Formula & Space group & Method & Result \\
\hline
AcScTeO$_6$ & P312 & r²SCAN & field gradient Vzz (Sc) 2.53 ×10²¹ V/m²; field gradient's asymmetry (Sc) 0.00; quadrupole coupling size (Sc) 13.5 MHz; highest NQR line (Sc) 2.89 MHz; field gradient Vzz (Ac) -18.3 ×10²¹ V/m²; field gradient's asymmetry (Ac) 0.00 \\
rhombohedral Rb₃CeBi₃S₈ & R-3m, no. 166 & r2SCAN+rVV10 & field gradient Vzz (Rb) -5.43 ×10²¹ V/m²; field gradient's asymmetry (Rb) 0.39; quadrupole coupling size (Rb) 17.5 MHz; highest NQR line (Rb) 8.98 MHz; field gradient Vzz (Ce) 6.57 ×10²¹ V/m²; field gradient's asymmetry (Ce) 0.00 \\
HfRhGa intermetallic & P$\bar{6}$2m & r²SCAN & field gradient Vzz (Hf) -7.64 ×10²¹ V/m²; field gradient's asymmetry (Hf) 0.79; quadrupole coupling size (Hf) 623 MHz; highest NQR line (Hf) 125 MHz; field gradient Vzz (Ga) 5.59 ×10²¹ V/m²; field gradient's asymmetry (Ga) 0.09 \\
C$_{12}$H$_{10}$Cl$_2$N$_2$S$_2$ & P2$_1$/c & r2SCAN+rVV10 & field gradient Vzz (N) -8.61 ×10²¹ V/m²; field gradient's asymmetry (N) 0.21; quadrupole coupling size (N) 4.25 MHz; highest NQR line (N) 3.41 MHz; field gradient Vzz (S) 17.1 ×10²¹ V/m²; field gradient's asymmetry (S) 0.65 \\
thallium strontium scandium oxide TlSr$_2$ScO$_5$ & Ima2 & r²SCAN & field gradient Vzz (Sc) 6.34 ×10²¹ V/m²; field gradient's asymmetry (Sc) 0.21; quadrupole coupling size (Sc) 33.7 MHz; highest NQR line (Sc) 7.19 MHz \\
HfO(SO4) & Pnma & r²SCAN & field gradient Vzz (Hf) 16.5 ×10²¹ V/m²; field gradient's asymmetry (Hf) 0.40; quadrupole coupling size (Hf) 1346 MHz; highest NQR line (Hf) 284 MHz; field gradient Vzz (S) -1.12 ×10²¹ V/m²; field gradient's asymmetry (S) 0.94 \\
Na$_2$(IO$_3$)(OH) & Pmn2$_1$ & r²SCAN & field gradient Vzz (Na) -0.99 ×10²¹ V/m²; field gradient's asymmetry (Na) 0.47; quadrupole coupling size (Na) 2.50 MHz; highest NQR line (Na) 1.30 MHz; field gradient Vzz (H) 4.43 ×10²¹ V/m²; field gradient's asymmetry (H) 0.04 \\
yttrium indium germanide Y$_3$In$_4$Ge & I4/mcm & r²SCAN & field gradient Vzz (In) 4.77 ×10²¹ V/m²; field gradient's asymmetry (In) 0.84; quadrupole coupling size (In) 89.1 MHz; highest NQR line (In) 14.0 MHz; field gradient Vzz (Ge) -2.13 ×10²¹ V/m²; field gradient's asymmetry (Ge) 0.00 \\